DFT results

Task: estimate the DFT (PBE) result for Ta2Co3Ga (space group No. 194).
Answer: formation enthalpy -0.28 eV per atom

Task: estimate the DFT (PBE) result for GaFeO3 (space group No. 221).
Answer: formation enthalpy -0.85 eV per atom

Q: What does optB88-vdW give for tetragonal hafnia?
A: The formation enthalpy is -3.85 eV per atom.
In experiments on HfO2 (phase not stated), the formation enthalpy is -1113.7 kJ/mol.

Task: estimate the SevenNet-l3i5 (machine-learned potential) result for TiMo2C3 (space group No. 187).
Answer: formation enthalpy -0.24 eV per atom

Q: What does DFT (PBEsol) give for In3Sn (space group I4/mmm)?
A: The formation enthalpy is 0.00 eV per atom.

Task: estimate the PET-OMat-S (machine-learned potential) result for HfSnS4 (space group No. 7).
Answer: formation enthalpy -0.82 eV per atom

Task: estimate the DFT (PBEsol) result for pyrite-type cobalt ditelluride (remark: doubtful).
Answer: formation enthalpy -0.18 eV per atom
When CoTe2 (Pnnm) is measured, the formation enthalpy is -19.5 kcal/mol (measured at 603-723 K, corrected to 298 K with estimated heat capacity change, emf cell).

Task: estimate the DFT (PBE) result for HfSi5C6 (space group No. 156).
Answer: formation enthalpy -0.17 eV per atom

Task: estimate the PET-OMat-S (machine-learned potential) result for Ta2N3 (space group No. 164).
Answer: formation enthalpy -0.82 eV per atom

Q: What does DFT-LDA give for ordered AgGa1.75Al0.25 (space group No. 38) (remark: doubtful: it includes the strain energy of another functional's geometry)?
A: The formation enthalpy is 0.01 eV per atom.

Task: estimate the MACE-MPA-0 (machine-learned potential) result for In2CO (space group No. 123).
Answer: formation enthalpy -0.02 eV per atom

Q: What does DFT (PBE) give for barium germanate (space group No. 155)?
A: The formation enthalpy is -1.81 eV per atom.

Task: estimate the r2SCAN meta-GGA result for CuSn3 (space group P63/mmc) (remark: doubtful: it includes the strain energy of another functional's geometry).
Answer: formation enthalpy 0.29 eV per atom

Task: estimate the SCAN result for LuNi4P2 (space group No. 136) (remark: doubtful: it includes the strain energy of another functional's geometry).
Answer: formation enthalpy -0.86 eV per atom

Q: What does PET-OMAD-S (machine-learned potential) give for NaLiAsPN4 (space group No. 82)?
A: The formation enthalpy is -0.45 eV per atom.

Q: What does PET-OMat-S (machine-learned potential) give for Zr2TiN3 (space group P2/m)?
A: The formation enthalpy is -1.76 eV per atom.